HSE06 on r²SCAN+rVV10 geometries predicts that planar-constrained hexagonal h-Al0.75Sc0.25N with 2.08% of the cations replaced by Ca and 2.08% by Hf (cell and ions relaxed to zero stress, single Al34Sc12HfCaN48 SQS cell) (remark: not checked against measurements) has a ΔE_v relative to wurtzite (anion alignment) of 1.16 eV and a conduction band minimum relative to that of the wurtzite phase, anion-aligned of -0.47 eV.
HSE06 on r²SCAN+rVV10 geometries gives calcium and hafnium co-doped GaN, rocksalt phase, at 12.5% and 12.5% of the cation sites, respectively (cell and ions relaxed to zero stress, single Ga36Ca6Hf6N48 SQS cell) (remark: not checked against measurements) a ΔE_v relative to wurtzite (anion alignment) of -0.35 eV and a conduction band minimum relative to that of the wurtzite phase, anion-aligned of 0.16 eV.
HSE06 on r²SCAN+rVV10 geometries gives zinc blende Al0.75Sc0.25N doped with 4.17% In on the cation sites (cell and ions relaxed to zero stress, single Al34Sc12In2N48 SQS cell) (remark: not checked against measurements) a ΔE_v relative to wurtzite (anion alignment) of -0.19 eV and a conduction band minimum relative to that of the wurtzite phase, anion-aligned of -0.81 eV.
HSE06 on r²SCAN+rVV10 geometries predicts that zinc blende Al0.67Sc0.33N with Mg on 18.8% of the cation sites and compensating vacancies on 6.25% of the N sites (stress-free, one quasi-random Al23Sc16Mg9N45 cell) (remark: not checked against measurements) has a ΔE_v relative to wurtzite (anion alignment) of -0.30 eV and a conduction band minimum relative to that of the wurtzite phase, anion-aligned of -0.39 eV.
HSE06 on r²SCAN+rVV10 geometries predicts that layered hexagonal (held flat) Zn0.67Mg0.33O with Sr on 8.33% of the cation sites (stress-free, one quasi-random Zn28Mg16Sr4O48 cell) (remark: not checked against measurements) has a ΔE_v relative to wurtzite (anion alignment) of 0.29 eV and a conduction band minimum relative to that of the wurtzite phase, anion-aligned of 0.08 eV.
HSE06 on r²SCAN+rVV10 geometries predicts that zinc blende AlN doped with 16.7% Y on the cation sites (cell and ions relaxed to zero stress, single Al40Y8N48 SQS cell) (remark: not checked against measurements) has a ΔE_v relative to wurtzite (anion alignment) of -0.38 eV and a conduction band minimum relative to that of the wurtzite phase, anion-aligned of -0.36 eV.
HSE06 on r²SCAN+rVV10 geometries gives nonpolar layered hexagonal AlN with its layers kept flat and 8.33% of its cation sites taken by La in unbroken chains along c (fully relaxed Al44La4N48 supercell) (remark: not checked against measurements) a ΔE_v relative to wurtzite (anion alignment) of 0.89 eV and a conduction band minimum relative to that of the wurtzite phase, anion-aligned of -0.43 eV.
HSE06 on r²SCAN+rVV10 geometries gives Hf-doped layered hexagonal Al0.75Sc0.25N with charge-compensating cation vacancies (Hf on 6.25%, vacancies on 2.08% of cation sites), layers held flat (cell and ions relaxed to zero stress, single Al32Sc12Hf3N48 SQS cell) (remark: not checked against measurements) a ΔE_v relative to wurtzite (anion alignment) of 0.56 eV and a conduction band minimum relative to that of the wurtzite phase, anion-aligned of -0.21 eV.
HSE06 on r²SCAN+rVV10 geometries predicts that layered hexagonal (held flat) GaN with Sc on 66.7% of the cation sites (stress-free, one quasi-random Sc32Ga16N48 cell) (remark: not checked against measurements) has a ΔE_v relative to wurtzite (anion alignment) of 0.13 eV and a conduction band minimum relative to that of the wurtzite phase, anion-aligned of -0.12 eV.
HSE06 on r²SCAN+rVV10 geometries gives zinc blende GaN co-doped with 8.33% Ca and 8.33% Hf on the cation sites (cell and ions relaxed to zero stress, single Ga40Ca4Hf4N48 SQS cell) (remark: not checked against measurements) a ΔE_v relative to wurtzite (anion alignment) of 0.17 eV and a conduction band minimum relative to that of the wurtzite phase, anion-aligned of -0.14 eV.
HSE06 on r²SCAN+rVV10 geometries predicts that planar-constrained hexagonal h-ZnO with 8.33% of the cations replaced by Mg (cell and ions relaxed to zero stress, single Zn44Mg4O48 SQS cell) (remark: not checked against measurements) has a ΔE_v relative to wurtzite (anion alignment) of -0.01 eV and a conduction band minimum relative to that of the wurtzite phase, anion-aligned of 0.06 eV.
HSE06 on r²SCAN+rVV10 geometries predicts that zinc blende Al0.67Sc0.33N co-doped with 8.33% Mg and 8.33% Hf on the cation sites (cell and ions relaxed to zero stress, single Al24Sc16Hf4Mg4N48 SQS cell) (remark: not checked against measurements) has a ΔE_v relative to wurtzite (anion alignment) of -0.04 eV and a conduction band minimum relative to that of the wurtzite phase, anion-aligned of -0.37 eV.